Calculated properties

We ran DFT-r2SCAN on a neutral In-on-Pt antisite defect (site 2 of 3) in Ga3InPt4Y2 [P-4m2] (30-atom host supercell) and found that its density of states within about 0.4 eV of the Fermi level is 0.499 states/eV per atom. When a neutral C interstitial in ordered Sn0.125Si0.875C [C2] (48-atom host supercell) is calculated with M06-HF (remark: doubtful), the computed widest gap near the Fermi level is 5.910 eV.